First-principles data

- rhombohedral Sn<sub>3</sub>CdSe<sub>4</sub>(10-10) [R-3m, rhombohedral], 6.0 Å slab: hybrid DFT (HSE06) calculated band gap E<sub>g</sub> 0.35 eV
- hexagonal CoNi<sub>3</sub> [P6<sub>3</sub>/mmc, hexagonal]: DFT (PBEsol) bulk elastic modulus 234 GPa
- orthorhombic Au<sub>2</sub>GeSb(001) [Pmmn, orthorhombic], 14.8 Å slab: MGGAC calculated band gap E<sub>g</sub> 0.00 eV
- monoclinic ordered MoSi<sub>0.5</sub>Ge<sub>1.5</sub>(010) [Cm, monoclinic], 4.9 Å slab: DFT (r2SCAN) surface formation energy 2.01 J/m^2